Formula; Space group; Functional; Result
trigonal NiPtF₆; P3̄1c; r2SCAN+U; "elastic constant (C11) 93.0 GPa; elastic constant (C12) 40.0 GPa; elastic constant (C13) 53.8 GPa; elastic constant (C33) 115 GPa; elastic constant (C44) 51.4 GPa; elastic constant (C15) 1.2 GPa"
monoclinic BaLaN₄; C2; r²SCAN; elastic constant (C46) 26.5 GPa
rhombohedral MnZr₃Se₆; R3̄; r²SCAN; "elastic constant (C11) 118 GPa; elastic constant (C12) 27.7 GPa; elastic constant (C13) 28.0 GPa; elastic constant (C33) 75.7 GPa; elastic constant (C44) 31.2 GPa; elastic constant (C14) 0.0 GPa"
tetragonal Ti₅In₂Ga; I4/mmm; r²SCAN; "elastic constant (C11) 149 GPa; elastic constant (C12) 109 GPa; elastic constant (C13) 69.0 GPa; elastic constant (C33) 166 GPa; elastic constant (C44) 82.0 GPa; elastic constant (C66) 95.2 GPa"
tetragonal Na₂LiBe₂F₇; P4̄2₁m; r²SCAN; "elastic constant (C11) 68.4 GPa; elastic constant (C12) 38.2 GPa; elastic constant (C13) 24.5 GPa; elastic constant (C33) 71.7 GPa; elastic constant (C44) 11.1 GPa; elastic constant (C66) 27.1 GPa"
AgZn6Ga2; Immm; r²SCAN; "elastic constant (C11) 152 GPa; elastic constant (C12) 62.3 GPa; elastic constant (C13) 46.4 GPa; elastic constant (C22) 154 GPa; elastic constant (C23) 60.1 GPa; elastic constant (C33) 77.7 GPa"
tetragonal Hf₂Cu₂GeSiAs₂; P4̄m2; r²SCAN; "elastic constant (C11) 255 GPa; elastic constant (C12) 81.5 GPa; elastic constant (C13) 87.3 GPa; elastic constant (C33) 185 GPa; elastic constant (C44) 75.1 GPa; elastic constant (C66) 100 GPa"
orthorhombic Y₄PdGa₃; Pmm2; r²SCAN; "elastic constant (C44) 43.8 GPa; elastic constant (C55) 23.8 GPa; elastic constant (C66) 61.7 GPa"
CsWCl6; C2/c; r2SCAN+U+rVV10; "elastic constant (C44) 7.6 GPa; elastic constant (C55) 9.1 GPa; elastic constant (C66) 7.8 GPa; elastic constant (C15) -2.3 GPa; elastic constant (C25) 3.0 GPa; elastic constant (C35) 0.1 GPa"
triclinic C₂₀H₁₆Br₂; P1̄; r2SCAN+rVV10; "elastic constant (C11) 13.8 GPa; elastic constant (C12) 8.7 GPa; elastic constant (C13) 7.4 GPa; elastic constant (C22) 19.0 GPa; elastic constant (C23) 7.5 GPa; elastic constant (C33) 31.4 GPa"
tetragonal SrNiSn₃; I4mm; r²SCAN; "elastic constant (C11) 98.9 GPa; elastic constant (C12) 49.9 GPa; elastic constant (C13) 46.0 GPa; elastic constant (C33) 104 GPa; elastic constant (C44) 28.6 GPa; elastic constant (C66) 34.7 GPa"
orthorhombic NH₄N₅; Pcca; r2SCAN+rVV10; "elastic constant (C44) 4.0 GPa; elastic constant (C55) 5.5 GPa; elastic constant (C66) 11.2 GPa"